DFT results

When Pt<sub>6</sub>Cu<sub>2</sub>Al (space group P4<sub>2</sub>/mnm, #136) is calculated with r²SCAN, the Pt 5d projected DOS at the Fermi level (states/eV per Pt atom) is 0.56, the Cu 3d projected DOS at the Fermi level (states/eV per Cu atom) is 0.22 and the Al 3p projected DOS at the Fermi level (states/eV per Al atom) is 0.12.
We ran r²SCAN on Ti<sub>2</sub>N (dititanium nitride) (space group R-3m, #166) and found that its Ti 3d projected DOS at the Fermi level (states/eV per Ti atom) is 0.56 and its N 2p projected DOS at the Fermi level (states/eV per N atom) is 0.047.
We ran r²SCAN on Ti<sub>6</sub>NbPt<sub>5</sub> (space group P2/m, #10) and found that its Ti 3d projected DOS at the Fermi level (states/eV per Ti atom) is 0.77, its Nb 4d projected DOS at the Fermi level (states/eV per Nb atom) is 0.70 and its Pt 5d projected DOS at the Fermi level (states/eV per Pt atom) is 0.25.
We ran r²SCAN on MnFeAl (space group Pnma, #62) and found that its Mn 3d projected DOS at the Fermi level (states/eV per Mn atom) is 0.33, its Fe 3d projected DOS at the Fermi level (states/eV per Fe atom) is 0.46 and its Al 3p projected DOS at the Fermi level (states/eV per Al atom) is 0.18.
When Hf<sub>4</sub>Ti<sub>2</sub>Al<sub>3</sub>N<sub>3</sub> (space group C2/c, #15) is calculated with r²SCAN, the Hf 5d projected DOS at the Fermi level (states/eV per Hf atom) is 0.47, the Ti 3d projected DOS at the Fermi level (states/eV per Ti atom) is 0.81, the Al 3p projected DOS at the Fermi level (states/eV per Al atom) is 0.16 and the N 2p projected DOS at the Fermi level (states/eV per N atom) is 0.051.
When BiCd<sub>2</sub>HfO<sub>6</sub> (space group R3, #146) is calculated with r²SCAN, the Bi 6s projected DOS at the Fermi level (states/eV per Bi atom) is 0.37, the Bi 6p projected DOS at the Fermi level (states/eV per Bi atom) is 0.004, the Cd 4d projected DOS at the Fermi level (states/eV per Cd atom) is 0.006, the Hf 5d projected DOS at the Fermi level (states/eV per Hf atom) is 0.078 and the O 2p projected DOS at the Fermi level (states/eV per O atom) is 0.16.
When Sr<sub>3</sub>Pd<sub>2</sub>Ga<sub>9</sub> (space group Immm, #71) is calculated with r²SCAN, the Sr 4d projected DOS at the Fermi level (states/eV per Sr atom) is 0.36, the Pd 4d projected DOS at the Fermi level (states/eV per Pd atom) is 0.25, the Ga 4s projected DOS at the Fermi level (states/eV per Ga atom) is 0.037 and the Ga 4p projected DOS at the Fermi level (states/eV per Ga atom) is 0.31.
We ran r²SCAN+rVV10 on Sb<sub>8</sub>Se<sub>3</sub> (space group R-3m, #166) and found that its Sb 5s projected DOS at the Fermi level (states/eV per Sb atom) is 0.008, its Sb 5p projected DOS at the Fermi level (states/eV per Sb atom) is 0.056 and its Se 4p projected DOS at the Fermi level (states/eV per Se atom) is 0.026.
When Ni<sub>2</sub>CuZn<sub>6</sub> (space group P-3m1, #164) is calculated with r²SCAN, the Ni 3d projected DOS at the Fermi level (states/eV per Ni atom) is 0.59, the Cu 3d projected DOS at the Fermi level (states/eV per Cu atom) is 0.10 and the Zn 3d projected DOS at the Fermi level (states/eV per Zn atom) is 0.008.
We ran r²SCAN on La<sub>5</sub>Pd<sub>2</sub>Bi (space group I4/mcm, #140) and found that its La 5d projected DOS at the Fermi level (states/eV per La atom) is 1.05, its La 4f projected DOS at the Fermi level (states/eV per La atom) is 0.12, its Pd 4d projected DOS at the Fermi level (states/eV per Pd atom) is 0.14, its Bi 6s projected DOS at the Fermi level (states/eV per Bi atom) is 0.033 and its Bi 6p projected DOS at the Fermi level (states/eV per Bi atom) is 0.17.
When Pt<sub>3</sub>Ga<sub>2</sub>Ge (space group P2<sub>1</sub>/m, #11) is calculated with r²SCAN, the Pt 5d projected DOS at the Fermi level (states/eV per Pt atom) is 0.19, the Ga 4s projected DOS at the Fermi level (states/eV per Ga atom) is 0.055, the Ga 4p projected DOS at the Fermi level (states/eV per Ga atom) is 0.20, the Ge 4s projected DOS at the Fermi level (states/eV per Ge atom) is 0.067 and the Ge 4p projected DOS at the Fermi level (states/eV per Ge atom) is 0.24.
We ran r²SCAN on K3ZnF6 (space group P21/c) and found that its Zn 3d projected DOS at the Fermi level (states/eV per Zn atom) is 1.69 and its F 2p projected DOS at the Fermi level (states/eV per F atom) is 0.84.
We ran r²SCAN on Ni2AsTe (space group P-6m2) and found that its Ni 3d projected DOS at the Fermi level (states/eV per Ni atom) is 0.68, its As 4s projected DOS at the Fermi level (states/eV per As atom) is 0.095, its As 4p projected DOS at the Fermi level (states/eV per As atom) is 0.39, its Te 5s projected DOS at the Fermi level (states/eV per Te atom) is 0.062 and its Te 5p projected DOS at the Fermi level (states/eV per Te atom) is 0.43.
When TiBe<sub>3</sub> (space group R-3m, #166) is calculated with r²SCAN, the Ti 3d projected DOS at the Fermi level (states/eV per Ti atom) is 0.81.
When CaY3Mn4O12 (space group Pm) is calculated with r²SCAN+U, the Ca 3d projected DOS at the Fermi level (states/eV per Ca atom) is 0.005, the Y 4d projected DOS at the Fermi level (states/eV per Y atom) is 0.008, the Mn 3d projected DOS at the Fermi level (states/eV per Mn atom) is 0.18 and the O 2p projected DOS at the Fermi level (states/eV per O atom) is 0.049.
We ran r²SCAN on LaAuSn (space group P6<sub>3</sub>mc, #186) and found that its La 5d projected DOS at the Fermi level (states/eV per La atom) is 0.21, its La 4f projected DOS at the Fermi level (states/eV per La atom) is 0.021, its Au 5d projected DOS at the Fermi level (states/eV per Au atom) is 0.016, its Sn 5s projected DOS at the Fermi level (states/eV per Sn atom) is 0.003 and its Sn 5p projected DOS at the Fermi level (states/eV per Sn atom) is 0.049.